Calculated properties

Crystal & Symmetry & Theory & ε∞ (PBEsol) \\
\hline
orthorhombic butter of arsenic & P2₁2₁2₁ & PBEsol, on the structure from r2SCAN+D4 & 3.18 \\
CsCuO & Cmcm & PBEsol, on the structure from HSE06 & 3.85 \\
Tl4(SeO3)(SeO4) & Cm & PBEsol, on the structure from r2SCAN+rVV10 & 4.75 \\
monoclinic MgAuC₃N₃ & P2₁/m & PBEsol, on the structure from r2SCAN & 3.78 \\
orthorhombic Na₂SiN₂ & Ibam & PBEsol, on the structure from HSE06 & 3.7 \\
orthorhombic potassium monoferrite & Pna2₁ & PBEsol, on the structure from r2SCAN+U & 6.28 \\
triclinic CaCdSi₂O₈H₄ & P1 & PBEsol, on the structure from r2SCAN+rVV10 & 3.17 \\
trigonal AlScMg₂Se₅ & P3m1 & PBEsol, on the structure from r2SCAN+rVV10 & 7.1 \\